DFT results

At the PBE+D3 level, Cd3HgSe2Te2 [Pmm2] (-2% biaxial strain in the (001) plane) shows an E_strained − E_unstrained of 2.577 meV atom⁻¹ and an average in-plane stress (tensile positive) of -0.697 GPa. According to WC, HfSiO4 [P-6m2] (+2% biaxial strain in the (10-10) plane) has an E_strained − E_unstrained of 6.424 meV atom⁻¹ and an average in-plane stress (tensile positive) of 2.310 GPa. According to EAM (force field), Fe4Co3Pd [No. 229] (-1.5% uniaxial strain along [111]) has an E_strained − E_unstrained of 2.612 meV atom⁻¹ and a uniaxial stress σ (positive in tension) of -4.855 GPa. At the Tersoff (force field) level, GeSi9 [Imm2] (+4.5% shear strain between [100] and [001]) shows an E_strained − E_unstrained of 8.875 meV atom⁻¹ and a stress in shear of 3.107 GPa. At the GGA-PBEsol level, GeSi4C4Sn [No. 156] (+2% biaxial strain in the (10-10) plane) (remark: doubtful) shows an E_strained − E_unstrained of 10.12 meV atom⁻¹. At the PET-OMat-S (machine-learned potential) level, Pb4Zr2Sb2O13 [Imm2] (-3.6% uniaxial strain along [100], other dimensions held) shows an E_strained − E_unstrained of 14.42 meV atom⁻¹ and a uniaxial stress σ (positive in tension) of -9.031 GPa. According to MACE-MPA-0 (machine-learned potential), Ti2IrPdSi4 [No. 6] (-1.5% biaxial strain in the (001) plane) has an E_strained − E_unstrained of 3.349 meV atom⁻¹ and an average in-plane stress (tensile positive) of -2.520 GPa. At the Tersoff (force field) level, GeSi5 [No. 44] (+2.4% shear strain between [100] and [001]) shows an E_strained − E_unstrained of 2.540 meV atom⁻¹ and a stress in shear of 1.663 GPa. At the r²SCAN level, In3GaTe4 [No. 97] (+3% biaxial strain in the (001) plane) shows an E_strained − E_unstrained of 7.166 meV atom⁻¹ and an average in-plane stress (tensile positive) of 1.155 GPa. According to PET-OMat-S (machine-learned potential), HfZr3O8 [No. 25] (+0.8% biaxial strain in the (100) plane) has an E_strained − E_unstrained of 1.197 meV atom⁻¹ and an average in-plane stress (tensile positive) of 2.018 GPa. According to GGA-PBE, spinel cadmium indium oxide (+0.5% uniaxial strain along [110]) has an E_strained − E_unstrained of 0.125 meV atom⁻¹ and a uniaxial stress σ (positive in tension) of 0.623 GPa. At the GGA-PBEsol level, Co2GeSi [No. 4] (+0.75% uniaxial strain along [100]) shows an E_strained − E_unstrained of 0.470 meV atom⁻¹ and a uniaxial stress σ (positive in tension) of 1.826 GPa.